First-principles data

formula	space group	method	result
PdIrNi2Si2	No. 99	DFT-r2SCAN	average QTAIM atomic volume of Ni 10.6 Å3; average QTAIM atomic volume of Ir 18.4 Å3; average QTAIM atomic volume of Pd 15.4 Å3; average QTAIM atomic volume of Si 9.5 Å3
InAuCuPd	No. 216	DFT-r2SCAN	average QTAIM atomic volume of Pd 17.4 Å3; average QTAIM atomic volume of Cu 12.2 Å3; average QTAIM atomic volume of Au 19.9 Å3; average QTAIM atomic volume of In 14.8 Å3
Cu2LaSbAs	No. 129	DFT-r2SCAN	average QTAIM atomic volume of La 22.4 Å3; average QTAIM atomic volume of Cu 14.7 Å3; average QTAIM atomic volume of Sb 28.4 Å3; average QTAIM atomic volume of As 21.3 Å3
Hf3MnTe8	No. 166	r2SCAN+rVV10	average QTAIM atomic volume of Mn 12.9 Å3; average QTAIM atomic volume of Hf 14.7 Å3; average QTAIM atomic volume of Te 38.9 Å3
SrScMg2	P4/mmm	DFT-r2SCAN	average QTAIM atomic volume of Sr 24.5 Å3; average QTAIM atomic volume of Sc 21.6 Å3; average QTAIM atomic volume of Mg 35.6 Å3
C4H4BrCu3N6	No. 2	r2SCAN+rVV10	average QTAIM atomic volume of Cu 16.9 Å3; average QTAIM atomic volume of C 8.0 Å3; average QTAIM atomic volume of N 12.2 Å3; average QTAIM atomic volume of H 5.4 Å3; average QTAIM atomic volume of Br 34.3 Å3
Sn2CdMgP4	No. 82	r2SCAN+rVV10	average QTAIM atomic volume of Mg 6.8 Å3; average QTAIM atomic volume of Cd 21.9 Å3; average QTAIM atomic volume of Sn 22.2 Å3; average QTAIM atomic volume of P 31.7 Å3
GaCd2AgSe4	No. 121	r2SCAN+rVV10	average QTAIM atomic volume of Ag 24.1 Å3; average QTAIM atomic volume of Cd 21.8 Å3; average QTAIM atomic volume of Ga 14.6 Å3; average QTAIM atomic volume of Se 32.3 Å3
WVNb14	No. 123	DFT-r2SCAN	average QTAIM atomic volume of Nb 17.6 Å3; average QTAIM atomic volume of V 14.3 Å3; average QTAIM atomic volume of W 21.2 Å3
Ca2LaZn3	Cmmm	DFT-r2SCAN	average QTAIM atomic volume of Ca 15.5 Å3; average QTAIM atomic volume of La 25.8 Å3; average QTAIM atomic volume of Zn 31.4 Å3
Zn4MgCa2Ge3	No. 115	DFT-r2SCAN	average QTAIM atomic volume of Ca 14.5 Å3; average QTAIM atomic volume of Mg 7.0 Å3; average QTAIM atomic volume of Zn 19.7 Å3; average QTAIM atomic volume of Ge 26.1 Å3
Y5PTe5	C2/m	r2SCAN+rVV10	average QTAIM atomic volume of Y 16.4 Å3; average QTAIM atomic volume of P 34.0 Å3; average QTAIM atomic volume of Te 42.6 Å3